First-principles data

Compound; Symmetry; Case; Method; Remark; Result
Ti2NbPd; P4/mmm, No. 123; -; r²SCAN; -; "lattice parameter a 3.188 Å; c-axis length 6.451 Å"
Co2AlSi2; P-3m1; V substituting for Al, 1 in 6; GGA-PBEsol; -; density of states within about 0.4 eV of the Fermi energy 0.327 states/eV per atom
TiMoSe4; Cm, No. 8; -; rVV10; without LO-TO splitting; ω_max(Γ) 297 cm-1
Ti2NbMo3N6; R3, No. 146; As dopant on a N site (site 1 of 2), sublattice concentration 1/24; PET-OMat-S (machine-learned potential); -; substitution energy E_sub 4.2 eV